Calculated properties

Calculations on Co3NiPt4Se16 (P1) with r2SCAN meta-GGA (remark: doubtful: it includes the strain energy of another functional's geometry) yield an energy of mixing from CoPtSe4 and NiPtSe4 in the P1 structure of -5.818 meV/atom.